Computed values

SrYNiO4 (space group I4mm) by r2SCAN+U => position of the reflectivity dip 550 nm, reflectance at the dip 9 %
MgZrMo (space group P4/nmm, #129) by r²SCAN => position of the reflectivity dip 670 nm, reflectance at the dip 55 %
MgV6O5F19 (space group P1, #1) by r2SCAN+U+rVV10 => electron effective mass along [110] 5.0 mₑ
Sr2SnTe2S2 (space group P21/m, #11) by r2SCAN+rVV10 => electron band mass 0.28 mₑ
germanium(IV) sulfide (space group P42/nmc, #137) by r2SCAN+rVV10 => stiffness coefficient c11 157 GPa, stiffness coefficient c12 -2.1 GPa, stiffness coefficient c13 13.3 GPa, stiffness coefficient c33 28.9 GPa, stiffness coefficient c44 12.6 GPa, stiffness coefficient c66 5.0 GPa
HfInH (space group P-6m2, #187) by r²SCAN => n(H 1s) per atom summed over filled states 1.1, occupied H 1s band center relative to the Fermi level -6.46 eV
CuGeTe4 (space group C2/m, #12) by r2SCAN+rVV10 => resistivity × MFP, worst axis 12.5 ×10⁻¹⁶ Ω m²
PtN2S2 (space group C2/m) by r2SCAN+rVV10 shifted to the HSE06 gap => n(589 nm, E ⊥ ab) 2.46, refractive index along the b axis at 589 nm 3.26, na(589 nm) 3.29
Ag3MgF6 (space group P21/c, #14) by r²SCAN => volume per atom 13 Å3/atom
LiCa2MnH6 (space group Fm-3m, #225) by r²SCAN => calculated minimum direct band gap 1.84 eV
La2SnBi4 (space group I4/mmm, #139) by r2SCAN+rVV10 => electronic density of states at the Fermi level N(EF) 0.59 per eV per atom
Y6CrGe2S14 (space group P1) by r²SCAN => volume per atom 21 Å3/atom
Na3GaS3 (space group P21/c, #14) by r²SCAN => average QTAIM atomic volume of Na 10.0 Å3, average QTAIM atomic volume of Ga 12.5 Å3, average QTAIM atomic volume of S 37.6 Å3
Ti6TaIn5 (space group Cmmm, #65) by r²SCAN => intraband plasma frequency 1.99 eV, RMS Fermi velocity 2.40 ×10⁵ m/s, ρ0λ product 34.7 ×10⁻¹⁶ Ω m², min. plasma freq. 1.27 eV, maximum Drude plasma frequency 2.47 eV, product of bulk resistivity and mean free path (ρ0λ) along the optimal axis 22.9 ×10⁻¹⁶ Ω m²
TbMoB4 (space group Pbam) by r²SCAN => shortest B–B distance 1.76 Å, shortest Mo–B bond length 2.37 Å, shortest Tb–B bond length 2.68 Å
CaCrP4O12 (space group C2/c, #15) by r2SCAN+U => ΔHf -2.6 eV/atom
GdThAu2 (space group Pmn21, #31) by r²SCAN => volume per atom 25 Å3/atom
Mg3IrIn3 (space group P63/mmc, #194) by r²SCAN => interband part of Im ε(ω) at a photon energy of 3 eV 14, interband part of Im ε(ω) at a photon energy of 5 eV 5.9
Ca4Ni3C5 (space group C2/m, #12) by r²SCAN => n(Ni 3d) per atom summed over filled states 8.8, occupied Ni 3d band center relative to the Fermi level -2.16 eV, n(C 2p) per atom summed over filled states 3.5, occupied C 2p band center relative to the Fermi level -4.85 eV
Y5GaS4 (space group I4/m, #87) by r²SCAN => volume per atom 22 Å3/atom
CaGa2Te4 (space group Cccm, #66) by HSE => calculated band-gap energy 0.9 eV
C13H18N2O5 (space group P-1, #2) by r2SCAN+rVV10 => mean Bader effective charge QB of C 0.46 e, mean Bader effective charge QB of H 0.17 e, mean Bader effective charge QB of O -1.25 e, mean Bader effective charge QB of N -1.34 e
Sr2Au4In5 (space group Immm, #71) by r²SCAN => intraband plasma frequency 4.72 eV, RMS Fermi velocity 7.53 ×10⁵ m/s, ρ0λ product 17.6 ×10⁻¹⁶ Ω m², min. plasma freq. 4.53 eV, maximum Drude plasma frequency 4.96 eV, product of bulk resistivity and mean free path (ρ0λ) along the optimal axis 17.1 ×10⁻¹⁶ Ω m²
lanthanum scandate (space group P63/mmc, #194) by r²SCAN => energy above the hull (EAH) 105 meV per atom, cohesive energy per atom 7.02 eV/atom, density 5.11 g/cm³ [measured: LaScO3 (perovskite, Pnma): density 5.786 g/cm³ (from unit-cell volume)]